Simulation summary

formula, case, theory, remark, result
free-standing (001) slab of polar orthorhombic (Pca21) HfO₂ with 6 cation layers, "c-axis polarization, per 26 Å² cell: 1 extra OH⁻ on the positive side, 1 extra H⁺ on the negative side", LDA on r2SCAN+rVV10 geometries, "not checked against measurements; rough, as the bare film leaves this phase", "adsorption energy ΔE_ads of H₂O on the bare slab, normalized per pair of surface charges added (negative if stabilizing) -1.454 eV"
a free-standing (011) film of 8 cation layers cut from polar orthorhombic (Pca21) ZrO2, "polar axis c, with 3 NH3 taken up on each face per 38 Å² cell", LDA on r2SCAN+rVV10 geometries, "not checked against measurements; includes the effect of the field from its faces' net charge; it may have no barrier to the lower form; rough, as the bare film leaves this phase; only metastable", "average adsorption energy E_ads per NH₃ molecule, referenced to the clean slab (negative if favourable) -1.002 eV"
free-standing (011) slab of polar orthorhombic (Pca21) Hf₀.₅Zr₀.₅O₂ with 8 cation layers, "c-axis polarization, Hf and Zr occupying alternate planes, 1×2 lateral cell, adsorbed F⁻ on the positive face and F on O sites on the negative face, each at a coverage of 3 per 75 Å²", PBEsol on r2SCAN+rVV10 geometries, "not checked against measurements; includes the effect of the field from its faces' net charge; rough, as the bare film leaves this phase", "reaction energy per pair of surface charges added to the bare film, consuming HF and releasing H₂O (negative = favorable) -1.860 eV"